Simulation summary

According to r2SCAN, GaP [F-43m] (in shear on (111) along [1-10], other stresses relaxed) has a d<sub>min</sub>(Ga–P) at peak stress (neighbor pairs of the unstrained lattice) of 2.33 Å and a largest separation of initially neighbouring gallium and phosphorus atoms at the highest stress reached of 2.45 Å.
At the rev-vdW-DF2 level, outward diffusive transport of H at the mixed Co–Si termination of CoSi<sub>2</sub>(110) (H areal density 1.2 nm⁻², from the energetically preferred site 2.15–4.3 Å below the surface to that in the top 2.15 Å) (remark: not checked against measurements; not the effective barrier, as the route passes a lower minimum that would trap the atom) shows a transition-state energy relative to the initial state, excluding zero-point energy of 0.23 eV.
At the r²SCAN molecular dynamics level, one impact of a neutral 25 eV Ar atom on molybdenum (110) with 0.5 monolayer of adsorbed oxygen in threefold hollow sites, forming a (2×1) superstructure (normal incidence, aimed at a point 0.1 Å from the middle of the widest gap between the top atoms, trajectory passing 1.57 Å from a Mo atom 0.1 Å below the top and 1.60 Å from a Mo atom 0.1 Å below the top, slab at 0 K, depth measured down from the host's highest atom, negative above it) (remark: one trajectory, not a mean) shows a projectile KE after 35.7 fs of 5.15 eV, a projectile KE after 68 fs of 0.41 eV, a projectile KE after 119 fs of 2.16 eV, a projectile KE after 137 fs of 2.48 eV, a projectile KE after 155 fs of 2.64 eV and a projectile KE after 191 fs of 2.66 eV.
At the HSE06 ΔSCF on r²SCAN+rVV10 geometries level, a Hf atom (in C7H14HfN3; bonded to 3 N and 5 C, and to O of the surface) of the adsorbed product of the step O-Hf(C5H5)(NMe2)2* + N2H4 → O-Hf(C5H5)(NMe2)(NHNH2)* + HNMe2 (earlier: HfCp(NMe2)3 binds at O-H and loses NMe2 as HNMe2) on α-cristobalite SiO<sub>2</sub>(101) slab with single (Q3) silanols at a coverage of 4.9 nm⁻² (areal coverage of 0.61 per square nanometer) (remark: its lab check passed, but had no case like this; its calibration, in a metal, may not carry over; the product may have lower forms; less sure for a transition metal in a compound) shows a Hf 4f7/2 binding energy (referenced to the vacuum level of the adsorbate-free surface, calibrated to one measured line) of 21.61 eV.